Formula  System  Functional  Remark  ²H NMR quadrupolar coupling parameter C_Q [MHz]  η (EFG)
low-density amorphous structure of InGaZnO4 at 5.53 grams per cubic centimetre  H atom (neighbours Ga at 1.65 Å (which has 3 O), In at 2.07 Å (5 O); nearest O at 2.77 and 2.79 Å) at an O vacancy holding one H (charge +1; as H on metal; the missing O was bonded to 3 In and 1 Ga; nearest metals Ga at 1.9 Å, In at 2.2 Å, In at 2.4 Å, In at 2.6 Å and Zn at 3.3 Å)  r2SCAN  such values missed their lab check, which had only other elements; a learned potential made the glass; includes a lasting rearrangement of the glass  0.063  0.28